Calculated properties

PdAuNiSn2 [P3m1], (11-20) surface, 8.7 Å film
functional: PBEsol
DOS near E_F (about ±0.2 eV): 0.510 states/eV per atom

AlTa₃, (010)-oriented film, roughly 10 angstroms thick, using the ordered phase's crystallographic axes, outermost aluminum atoms replaced by silicon
functional: PBEsol
DOS near E_F (about ±0.2 eV): 0.866 states/eV per atom

tetragonal ordered Mg₀.₅Zn₀.₅La [P4/mmm, #123]
functional: r2SCAN+SOC
DOS near E_F (about ±0.2 eV): 0.884 states/eV per atom
mean carrier speed at the Fermi energy: 3.162 10⁵ m/s

hexagonal CoCu₃ [P-6m2, #187], (11-20) facet, 3.7 Å thin film
functional: HSE06
remark: doubtful: the cells may be in different spin or electronic states, so their differences needn't come from the stated change
DOS near E_F (about ±0.2 eV): 0.197 states/eV per atom
spin polarisation in the vicinity of the Fermi level: -7.30 %
maximum spin magnetic moment on a single atom: 2.151 μB

tetragonal Co₄Fe₅ [I4/mmm, #139], (110) facet, 11.9 Å thin film
functional: r²SCAN
DOS near E_F (about ±0.2 eV): 0.532 states/eV per atom
spin polarisation in the vicinity of the Fermi level: -55.60 %
maximum spin magnetic moment on a single atom: 3.064 μB

orthorhombic Al₃Ti₂Zn [Cmmm, #65], (100) facet, 3.8 Å thin film
functional: HSE12s
DOS near E_F (about ±0.2 eV): 0.714 states/eV per atom

InMgZn, (11-20)-oriented film, thickness of about 9 Å, with substitution of the outermost In by Sn
functional: PBEsol
DOS near E_F (about ±0.2 eV): 0.515 states/eV per atom

orthorhombic Ag₂AsS₃ [Imm2, #44], (010) facet, 5.7 Å thin film
functional: PBEsol
DOS near E_F (about ±0.2 eV): 0.374 states/eV per atom

Ta2Mo3 [P4/mmm], (110) surface, 9.0 Å film
functional: HSE06
remark: doubtful
DOS near E_F (about ±0.2 eV): 0.548 states/eV per atom

tetragonal InRh₄Sn₆ [I-42m, #121], (001) facet, 14.5 Å thin film
functional: r2SCAN+SOC
remark: doubtful
DOS near E_F (about ±0.2 eV): 0.353 states/eV per atom

tetragonal PdTa [P4/mmm, #123], (101) facet, 11.5 Å thin film
functional: r2SCAN+SOC
DOS near E_F (about ±0.2 eV): 0.959 states/eV per atom

orthorhombic manganese monoboride (MnB) [Cmcm, #63], (001) facet, 4.4 Å thin film
functional: LDA
DOS near E_F (about ±0.2 eV): 0.526 states/eV per atom
spin polarisation in the vicinity of the Fermi level: -31.64 %
maximum spin magnetic moment on a single atom: 3.021 μB

rhombohedral chrome carbide (Cr₃C₂) [R-3c, #167], (0001) facet, 4.5 Å thin film
functional: LDA
DOS near E_F (about ±0.2 eV): 1.072 states/eV per atom
spin polarisation in the vicinity of the Fermi level: -8.11 %
maximum spin magnetic moment on a single atom: 0.390 μB

orthorhombic Pd₄Sn [Fdd2, #43], (100) facet, 7.2 Å thin film
functional: HSE06
remark: doubtful: the cells may differ in a second way, such as a distortion that only some of them made, so their differences needn't come from the stated change
DOS near E_F (about ±0.2 eV): 0.286 states/eV per atom

rhombohedral Ba₂Ni₂Rh [R-3m, #166], (11-20) facet, 8.5 Å thin film
functional: PBEsol
DOS near E_F (about ±0.2 eV): 1.144 states/eV per atom

monoclinic Co₃Ni₄Pt₂ [C2/m, #12], (100) facet, 11.4 Å thin film
functional: r²SCAN
DOS near E_F (about ±0.2 eV): 0.913 states/eV per atom
spin polarisation in the vicinity of the Fermi level: -69.30 %
maximum spin magnetic moment on a single atom: 2.129 μB

tetragonal AgGeNiSr [P4/nmm, #129]
functional: PBEsol
DOS near E_F (about ±0.2 eV): 0.647 states/eV per atom
modulus of rigidity (Hill average): 18.05 GPa
Hill-averaged Young's modulus: 48.69 GPa
c11: 87.29 GPa
c12: 32.28 GPa
c13: 42.79 GPa

trigonal BaLa₂Se₃ [P-3m1, #164]
functional: r2SCAN-L
DOS near E_F (about ±0.2 eV): 0.476 states/eV per atom

aluminum (Al), (001) facet, 12.0 Å thin film
functional: PBEsol
DOS near E_F (about ±0.2 eV): 0.436 states/eV per atom

Ti5ZnSb2 [I4/mcm], (101) surface, 11.4 Å film
functional: PBEsol
DOS near E_F (about ±0.2 eV): 1.099 states/eV per atom

monoclinic BiLa₆Se₅ [C2/m, #12], (010) facet, 13.0 Å thin film
functional: r²SCAN
DOS near E_F (about ±0.2 eV): 0.458 states/eV per atom

orthorhombic Pt₃Si₄Zr₂ [Cmce, #64], (110) facet, 10.1 Å thin film
functional: r2SCAN+SOC
DOS near E_F (about ±0.2 eV): 0.326 states/eV per atom

MgAg8Sn2 [C2/m], (110) surface, 7.9 Å film
functional: WC
DOS near E_F (about ±0.2 eV): 0.427 states/eV per atom

Pt3Bi4Te2 [P31m]
functional: HSE06
DOS near E_F (about ±0.2 eV): 0.318 states/eV per atom